Calculated properties

Calculations on NbTaC2 [R-3m] with LDA (VWN) yield a DOS within ~0.2 eV of EF of 0.337 states/eV per atom and a mean Fermi speed of 7.476 10⁵ m/s.
Calculations on Hf2ZrWC4 [C2/m] (-1.5% biaxial strain in the (100) plane, other dimensions held) with DFT (PBE) yield a DOS within ~0.2 eV of EF of 0.286 states/eV per atom, a strain energy of 11.16 meV/atom and a mean in-plane normal stress in the tension-positive convention of -10.42 GPa.
Calculations on InGaBi2 [P3m1, trigonal] with PBE+D3(BJ) yield a DOS within ~0.2 eV of EF of 0.083 states/eV per atom.
Calculations on PbSiGe2 [Pmm2, orthorhombic] (uniaxial [100] strain of +4.5%, laterally clamped) with DFT (PBE) (remark: doubtful) yield a DOS within ~0.2 eV of EF of 0.120 states/eV per atom.
With DFT (PBE), we obtain for FePt2Ni [P4/mmm, tetragonal] (remark: not the ground state) a DOS within ~0.2 eV of EF of 0.815 states/eV per atom, a mean Fermi speed of 3.508 10⁵ m/s, a spin polarization near the Fermi level of -54.50 % and a maximum local spin moment of 3.220 μB.
Calculations on Ni3Au3InSn [Pmm2, orthorhombic] with DFT-LDA yield a DOS within ~0.2 eV of EF of 0.830 states/eV per atom, a spin polarization near the Fermi level of -20.52 % and a maximum local spin moment of 0.285 μB.
With r2SCAN meta-GGA, we obtain for Ba2TiVS6 [P-3m1, trigonal] ((0001)-plane biaxial strain: +2%, cell clamped out of plane) (remark: doubtful) a DOS within ~0.2 eV of EF of 0.232 states/eV per atom and a spin polarization near the Fermi level of 46.42 %.
Calculations on L12 CuPt3 [Pm-3m, cubic] with WC yield a DOS within ~0.2 eV of EF of 0.854 states/eV per atom.